Calculated properties

reaction Ru(tmm)(CO)3* → Ru(CH2C(CH)CH2)(CO)3* + H* on Ru(0001) precovered with 10.1 H per nm², 1.59 nm² cell, tmm: trimethylenemethane
functional: RPBE//rev-vdW-DF2
remark: the search may have missed a lower arrangement of the layer
transition-state energy referenced to the vapor-phase reactant: -0.11 eV
ΔΔE_TS (covered − clean, each vs. gas phase): 0.37 eV

reaction Sc(Me-amd)3* → Sc(CH3NC(CH3)NCH2)(Me-amd)2* + H* on Al/Sc-terminated Al3Sc(111), Me-amd: N,N'-dimethylacetamidinate
functional: RPBE//rev-vdW-DF2
transition-state energy referenced to the vapor-phase reactant: 1.45 eV